Simulation summary

Crystal	Symmetry	System	Theory	Remark	Vertical photoionization energy (hole release from charge +1) [eV]
monoclinic HfO2	P21/c	La on Hf's site, net spin 2 μB at charge +1 and 1 μB at charge 0	HISS	the same atoms are lower as another defect; the host also self-traps holes; such values missed their lab check	2.20